{"compound": "ZrPt2Si2", "space_group": "I4/mmm", "method": "DFT-r2SCAN", "net moment [μB/atom]": 0.00}
{"compound": "orthorhombic tungsten manganese boride WMnB2", "space_group": "Amm2, no. 38", "system": "(111) face", "method": "RPBE", "adsorption energy of H by RPBE [eV]": -0.38, "adsorption energy of Cl by RPBE [eV]": -1.19, "adsorption energy of H less that of Cl by RPBE [eV]": 0.81}
{"compound": "Ti7VSi8O28", "space_group": "C2", "method": "r²SCAN+U", "remark": "the magnetic order is undecided", "net moment [μB/atom]": 0.00}
{"compound": "tetragonal ordered Sr0.8Ca0.2O", "space_group": "I4/m, no. 87", "method": "DFT-r2SCAN", "volume [Å³/atom]": 16.5}
{"compound": "hexagonal neodymium vanadium germanide NdVGe3", "space_group": "P63/mmc, no. 194", "method": "DFT-r2SCAN", "energy of formation [eV/atom]": -0.57}
{"compound": "tetragonal Ce-Au-Al compound CeAuAl3", "space_group": "I4mm, no. 107", "method": "DFT-r2SCAN", "density [g/cm³]": 6.82, "energy above competing phases [meV/atom]": -61, "cohesive energy [eV/atom]": 4.31, "states at Fermi level [per eV per atom]": 0.28}
{"compound": "Sm4Mg3Al", "space_group": "R-3m", "system": "(11-20) surface", "method": "DFT-r2SCAN", "remark": "on (11−20), next to Sm", "transition-state energy for splitting H2 in r2SCAN [eV]": -0.15}
{"compound": "TbAg8Al4", "space_group": "I4/mmm", "method": "DFT-r2SCAN", "density [g/cm³]": 7.91, "energy above competing phases [meV/atom]": 136, "states at Fermi level [per eV per atom]": 0.44}